Bi2 Ni1 S2 Te2, two-dimensional (2D) nanosheet
functional: LDA (VWN)
DOS near EF (about ±0.2 eV): 0.688 states/eV per atom
spin polarisation in the vicinity of the Fermi level: -10.26 %
highest spin magnetic moment among all atomic sites: 0.752 Bohr magnetons

copper(I) gallium oxide (P3m1, no. 156), at 2 GPa
functional: PBE+D3
remark: doubtful: the average over energy may be far from the value at the Fermi level itself, and can even change the other way
DOS near EF (about ±0.2 eV): 0.408 states/eV per atom

Fe1 Mn1 Ni6 (P4/mmm, no. 123), +0.8% uniaxial strain along [001]
functional: PBE
DOS near EF (about ±0.2 eV): 0.742 states/eV per atom
spin polarisation in the vicinity of the Fermi level: -39.66 %
highest spin magnetic moment among all atomic sites: 3.376 Bohr magnetons
strain-induced change in total energy: 0.381 meV per atom
uniaxial stress σ (positive in tension): 1.320 GPa

I1 Ta2 (C2/m, no. 12)
functional: PBEsol
DOS near EF (about ±0.2 eV): 0.896 states/eV per atom
Fermi velocity averaged over the Fermi surface: 3.687 10⁵ m/s
shear modulus (VRH average): 58.30 GPa
Young's modulus E in the Hill approximation: 149.4 GPa
Poisson's ratio (Voigt–Reuss–Hill average): 0.281
longitudinal wave speed cL in a polycrystal: 3.800 km/s

Ge1 Pb3 Sn2 (Imm2, no. 44), +4.5% biaxial strain in the (010) plane, other dimensions held
functional: PBEsol
DOS near EF (about ±0.2 eV): 0.250 states/eV per atom
strain-induced change in total energy: 33.96 meV per atom
direction-averaged in-plane stress σip (positive for tension): 3.153 GPa

hcp ruthenium metal, -0.8% biaxial strain in the (10-10) plane
functional: rSCAN
DOS near EF (about ±0.2 eV): 0.780 states/eV per atom
Fermi velocity averaged over the Fermi surface: 7.035 10⁵ m/s

Au1 Pd3 Sn4 (C2/m, no. 12)
functional: revPBE
DOS near EF (about ±0.2 eV): 0.448 states/eV per atom

Cu1 Sn2 (I4/mmm, no. 139)
functional: PBEsol
DOS near EF (about ±0.2 eV): 0.417 states/eV per atom